Compound, Space group, Theory, Result
YAu3Al7, R-3c, r2SCAN meta-GGA, mean Bader charge on yttrium atoms 1.72 e; mean Bader charge on gold atoms -3.72 e; mean Bader charge on aluminum atoms 1.35 e
EuPaN2, R-3m, HSE06 hybrid DFT, computed E_gap 0.00 eV
FeMoO4, C2, r2SCAN+U shifted to the HSE06 gap, long-wavelength refractive index 2.35; electronic dielectric constant 5.55; n(589 nm) 2.66; birefringence in the long-wavelength limit 0.189; Δn(589 nm) 0.642; direct optical absorption onset E_onset at 1 μm⁻¹ 1.59 eV
Ba3GeCl2, C2/c, r2SCAN+rVV10, formation energy -1.83 eV per atom
HgB2F6, C2/c, r2SCAN+rVV10, convex hull distance ΔE_hull 72 meV atom⁻¹; cohesive energy of the solid 4.68 eV per atom; calculated density 3.66 g cm⁻³; formation enthalpy with spin-orbit coupling -2.598 eV per atom
PdAgAu14, Amm2, r2SCAN meta-GGA, formation energy -0.03 eV per atom
KCdGeBr5, C2/c, r2SCAN+rVV10, formation energy -1.05 eV per atom
TiNiAuAl, F-43m, r2SCAN meta-GGA, absorption cross section per unit volume of a small sphere in water from 400 to 700 nm 11 μm²/μm³; absorption cross section per unit volume of a small sphere in water from 700 to 1350 nm 8.0 μm²/μm³
CsDy(C2O4)(SO4)·H2O, P21/c, r2SCAN+rVV10, VB1–VB2 splitting 0.00 eV
Y3Ag8, C2/m, r2SCAN meta-GGA, g(EF) 0.52 per eV per atom
MnFeIrGa, F-43m, r2SCAN meta-GGA, K0 166 GPa
Y5Ru4Rh, P4/mmm, r2SCAN meta-GGA, V/N 19.6 Å³/atom
TlCa2BiCl8, P2/m, r2SCAN+rVV10, V/N 29.7 Å³/atom
SrCr2O4, Pmmn, r2SCAN meta-GGA, Curie–Weiss θ -246 K
Cs3NaIn2Br6, C2/m, r2SCAN+rVV10 shifted to the HSE06 gap, "n (λ = 589 nm, E nearly ⊥ ab) 1.92; index of refraction for b-polarized light (589 nm) 1.93; refractive index at 589 nm in a direction 3° from the a axis 1.94"
CsK2CrO4, I-42m, r2SCAN+U, avg. spin mag. moment per Cr (own + induced) 1 Bohr magnetons